Computed values

| Formula | Symmetry | Case | Theory | Density of states within about 0.4 eV of the Fermi energy [states/eV per atom] |
|---|---|---|---|---|
| tetragonal Be$_{12}$Pd | I4/mmm | nickel-on-palladium substitution, substituted fraction x = 1/4 | DFT (PBEsol) | 0.167 |
| tetragonal SrYGa$_{4}$ | I$\bar{4}$m2 | scandium-on-strontium substitution, substituted fraction x = 1/5 | DFT (PBEsol) | 0.506 |